DFT results

According to r2SCAN, interstitial lithium diffusion in vanadium aluminium carbide (P6_3/mmc, hexagonal) (remark: not checked against measurements; a structure wasn't relaxed in its final electronic state) has an in-plane migration barrier, (001) plane of 0.72 eV, an upper bound on the 3D migration barrier of 3.92 eV and a formation energy of the highest transition state for Li migration, referenced to bulk Li of 3.45 eV.
At the optB86b-vdW on r2SCAN geometries level, vacancy-assisted scandium migration in vanadium(III) nitride (P-6m2, hexagonal) (replacing vanadium, with a vanadium-site vacancy as its partner) (remark: not checked against measurements; a structure wasn't relaxed in its final electronic state; activation energies built on it missed their lab check) shows an in-plane migration barrier, (001) plane of 2.61 eV, an upper bound on the 3D migration barrier of 2.84 eV and a peak energy of the highest impurity–vacancy exchange step, measured from the most strongly bound impurity–vacancy pair of 1.33 eV.
According to RPBE, diffusion of the pair of substitutional Cl and a vacancy on Al sites along the Σ5 (310)[001] symmetric tilt grain boundary in θ-CuAl2 (remark: not checked against measurements) has an energy barrier to migration along [001] of 1.26 eV.
According to r2SCAN, vacancy-assisted tungsten migration in dinickel silicide (Pnma, orthorhombic) (Ni sublattice, paired with V_Ni, lattice parameters b < a < c) (remark: not checked against measurements; activation energies built on it missed their lab check) has an activation energy for migration in the [010] direction of 1.85 eV, an upper bound on the 3D migration barrier of 2.51 eV and a peak energy of the highest impurity–vacancy exchange step, measured from the most strongly bound impurity–vacancy pair of 1.75 eV.
At the optB86b-vdW on r2SCAN geometries level, vacancy-assisted sodium migration in divanadium nitride (P-31m, trigonal) (replacing vanadium, with a vanadium-site vacancy as its partner) (remark: not checked against measurements; activation energies built on it missed their lab check) shows an activation energy for migration in three dimensions of 3.18 eV and a peak energy of the highest impurity–vacancy exchange step, measured from the most strongly bound impurity–vacancy pair of 1.57 eV.
According to RPBE on r2SCAN geometries, Nb migration by the interstitial mechanism in IrSi (Pnma) (axes b < a < c) (remark: not checked against measurements) has an activation energy for migration in the [010] direction of 1.58 eV, an activation energy for migration in three dimensions of 1.85 eV, a formation energy of the highest transition state for Nb migration, referenced to bulk Nb of 3.53 eV, a relative energy of the true interstitial configuration, referenced to the most stable configuration with the atom on a host site of 0.89 eV and a migration barrier for purely interstitial diffusion, without occupying a host lattice site of 0.69 eV.
At the r2SCAN level, diffusion of the Ti vacancy along the (113) twin boundary in C54 TiSi2 (lattice parameters labelled so that a < b < c) (remark: not checked against measurements) shows an energy barrier to migration along [1-10] of 2.56 eV.
According to PBEsol, Ru migration by the interstitial mechanism in HfSiO4 (I41/amd) (path: the lowest for long-range travel along one line, charge +1) (remark: a change of spin could lower the barrier; not checked against measurements) has a migration energy ΔEm of 1.31 eV and a migration volume (positive if pressure raises the barrier) of 1.1 Å^3.
At the r2SCAN level, Mn migration by the vacancy mechanism in NbB2 (P6/mmm) (on Nb's site, paired with a vacancy of Nb) (remark: not checked against measurements; the ideal crystal is unstable in this method; an upper bound; activation energies built on it missed their lab check) shows an in-plane migration barrier, (001) plane of 5.40 eV, an upper bound on the 3D migration barrier of 7.92 eV and a peak energy of the highest impurity–vacancy exchange step, measured from the most strongly bound impurity–vacancy pair of 2.03 eV.
According to r2SCAN, interstitial rhenium diffusion in trimolybdenum silicide (Pm-3n, cubic) (remark: not checked against measurements) has an activation energy for migration in three dimensions of 1.52 eV, a formation energy of the highest transition state for Re migration, referenced to bulk Re of 8.89 eV, a relative energy of the true interstitial configuration, referenced to the most stable configuration with the atom on a host site of 0.41 eV and a migration barrier for purely interstitial diffusion, without occupying a host lattice site of 1.11 eV.
According to r2SCAN, interstitial calcium diffusion in zinc-blende gallium monophosphide (F-43m, cubic) (path: the lowest for long-range travel, charge +2) (remark: not checked against measurements) has a migration energy ΔEm of 1.57 eV, a migration volume (positive if pressure raises the barrier) of 6.2 Å^3, a strain derivative of the migration barrier for biaxial strain in the (001) plane (tensile positive) of -39 meV/%, a minimum strain derivative of the migration barrier over orientations, uniaxial stress along [110] (tensile strain positive) of -75 meV/% and a maximum strain derivative of the migration barrier over orientations, uniaxial stress along [110] (tensile strain positive) of 37 meV/%.
At the RPBE on r2SCAN geometries level, vacancy-assisted beryllium migration in RuTi (Pm-3m, cubic) (Ti-site substitutional–vacancy pair, vacancy also on the Ti site) (remark: not checked against measurements; an upper bound; activation energies built on it missed their lab check) shows an activation energy for migration in three dimensions of 2.53 eV and a peak energy of the highest impurity–vacancy exchange step, measured from the most strongly bound impurity–vacancy pair of 1.25 eV.